1. the aqueous oxidation of the Si-Ge bond of Si(GeH3)3-GeH3 (a cluster model of SiGe) by H2O2 with NH3, 3 further explicit waters, etchant at 1 mol/L, its parts already together, multistep oxidation: LC-ωPBE-D3(BJ)/SMD//B3LYP-D4 (remark: this method missed its lab check; the change with temperature is unreliable; ωB97M-V's barriers for Ge and SiGe are far above those from measured etch rates) log10 of the Eyring rate per bond in s⁻¹ (80 °C, 1 mol/L of preassociated etchant) -7.2
2. OH⁻-induced Ge–Ge cleavage of GeH$_{2}$(GeH$_{3}$)-GeH$_{3}$ in water (cluster model for Ge), 2 more waters included explicitly, 1 mol dm⁻³ etchant, proceeds directly with no adduct: ωB97M-V/C-PCM//B3LYP-D4 (remark: this method missed its lab check; the change with temperature is unreliable; ωB97M-V's barriers for Ge and SiGe are far above those from measured etch rates) log10 of the Eyring rate per bond in s⁻¹ (80 °C, 1 mol/L of etchant) -0.3
3. aqueous-phase Ge–Cl scission of Ge(OH)$_{3}$-Cl by HCl, associative route in 1 M pre-associated etchant with 3 extra explicit solvent waters: ωB97M-V/C-PCM//B3LYP-D4 (remark: this method missed its lab check; the change with temperature is unreliable) log10 of the Eyring rate per bond in s⁻¹ (80 °C, 1 mol/L of preassociated etchant) 8.4
4. oxidation of the Ge–H bond in the SiGe cluster model GeH(SiH$_{3}$)$_{2}$–H by H$_{2}$SO$_{5}$ in aqueous solution, 3 extra explicit H2O, preassociated etchant at 1 mol/L, concerted oxidation: LC-ωPBE-D3(BJ)/SMD//B3LYP-D4 (remark: this method missed its lab check; the change with temperature is unreliable; B3LYP-D4 and ωB97M-V disagree, so the saddle may be misplaced; ωB97M-V's barriers for Ge and SiGe are far above those from measured etch rates) log10 of the Eyring rate per bond in s⁻¹ (80 °C, 1 mol/L of preassociated etchant) -10.1, log10 of the Eyring rate per bond in s⁻¹ (130 °C, 1 mol/L of preassociated etchant) -8.3
5. H$_{3}$PO$_{4}$-induced splitting of GaCl$_{2}$(H$_{2}$O)-OGa(OH)$_{2}$(H$_{2}$O) (Ga$_{2}$O$_{3}$ model cluster) at its Ga–O bond under aqueous conditions, 3 additional explicit waters, etchant concentration 1 mol/L, via initial coordination of the entering group to the metal: ωB97M-V/C-PCM//B3LYP-D4 (remark: this method missed its lab check; the change with temperature is unreliable; a structure keeps a stray imaginary mode; the metal has fewer neighbors than in many solids, so may react far more easily than its film; the metal may hold too few waters; ωB97M-V's barriers on metals are below measured ones; forms with a further bridge, which can be much lower, were left out) log10 of the Eyring rate per bond in s⁻¹ (80 °C, 1 mol/L of etchant) 8.2, log10 of the Eyring rate per bond in s⁻¹ (160 °C, 1 mol/L of etchant) 9.0
6. the aqueous cleavage of the Si-N bond of Si(NH2)2(OH)-NHSiH3 (a cluster model of silicon nitride) by HF, 1 further explicit water, etchant at 1 mol/L, associative path: ωB97M-V/C-PCM//B3LYP-D4 (remark: this method missed its lab check; the change with temperature is unreliable; probably overstates the barrier, as another protonated group would leave first; ωB97M-V's Si-N barriers are far below those from measured etch rates) log10 of the Eyring rate per bond in s⁻¹ (80 °C, 1 mol/L of etchant) 1.1
7. the aqueous oxidation of the Si-Si bond of SiH2F-SiH3 (a cluster model of silicon) by ClO⁻, 3 further explicit waters, etchant at 1 mol/L, multistep oxidation: PBE0-D3(BJ)/SMD//B3LYP-D4 (remark: this method missed its lab check; the change with temperature is unreliable; rough, as its top isn't a saddle; only the oxidant's O transfer was searched, and its Cl transfer may be much faster) log10 of the Eyring rate per bond in s⁻¹ (80 °C, 1 mol/L of etchant) 5.2
8. aqueous oxidation of the Si-Ge bond of Si(OH)2-Ge on an edge of a ten-atom cage cut from silicon and capped with H, as on a (100) face, with Si elsewhere (a cluster model of SiGe) by H2O2, 3 more waters included explicitly, 1 mol dm⁻³ etchant, oxidation proceeds stepwise: ωB97M-V/C-PCM//B3LYP-D4 (remark: this method missed its lab check; the change with temperature is unreliable; ωB97M-V's barriers for Ge and SiGe are far above those from measured etch rates) log10 of the Eyring rate per bond in s⁻¹ (80 °C, 1 mol/L of etchant) -1.1
9. Si–Si cleavage step in silicon wet etching by aqueous HF with H$_{3}$O⁺ (cluster model SiH(SiH$_{3}$)(OH)-SiH$_{3}$), associative route in 1 M pre-associated etchant with 3 extra explicit solvent waters: r2SCAN-D4/SMD//B3LYP-D4 (remark: this method missed its lab check; the change with temperature is unreliable) log10 of the Eyring rate per bond in s⁻¹ (80 °C, 1 mol/L of preassociated etchant) -5.1
10. the aqueous cleavage of the Si-O bond of Si(OH)2-O in the ring Si(OH)2O(SiH2O) (a cluster model of strained SiO2) by HO2⁻ (keeping its O-O bond), 3 further explicit waters, etchant at 1 mol/L, associative path: PBE0-D3(BJ)/SMD//B3LYP-D4 (remark: this method missed its lab check; the change with temperature is unreliable; another of the molecules may react from a side branch more easily) log10 of the Eyring rate per bond in s⁻¹ (80 °C, 1 mol/L of etchant) 7.2
11. aqueous-phase breaking of the Si-H bond of SiH(OH)$_{2}$-H by the F⁻ ion, 3 additional explicit water molecules, 1 M etchant, associative mechanism: DLPNO-CCSD(T)/CBS//B3LYP-D4 plus ωB97M-V/SMD solvation (remark: this method missed its lab check; the change with temperature is unreliable) log10 of the Eyring rate per bond in s⁻¹ (80 °C, 1 mol/L of etchant) -0.9
12. H$_{2}$O$_{2}$/HCl(aq) oxidation of SiF$_{3}$-H (Si-H bond), extra explicit H2O: 3, etchant: 1 M and preassociated, oxidation: multistep: PBE0-D3(BJ)/SMD//B3LYP-D4 (remark: this method missed its lab check; the change with temperature is unreliable) log10 of the Eyring rate per bond in s⁻¹ (80 °C, 1 mol/L of preassociated etchant) -0.3